According to DFT-r2SCAN, SrPtGe2 (Immm) has a vF (rms) of 5.19 10⁵ m/s, a plasma frequency ωp along a of 4.45 eV, a b-axis plasma frequency of 2.29 eV and a plasma frequency for light polarized along c of 3.10 eV.
According to DFT-r2SCAN, C49 zirconium disilicide has a vF (rms) of 6.57 10⁵ m/s, a plasma frequency ωp along a of 3.97 eV, a b-axis plasma frequency of 2.66 eV and a plasma frequency for light polarized along c of 4.36 eV.
At the DFT-r2SCAN level, Au2Cd3In (P3m1) shows a vF (rms) of 13.11 10⁵ m/s, a plasma frequency ωp along a of 8.33 eV, a b-axis plasma frequency of 8.33 eV and a plasma frequency for light polarized along c of 7.03 eV.
According to DFT-r2SCAN, In4PS8 (F-43m) has a vF (rms) of 6.05 10⁵ m/s.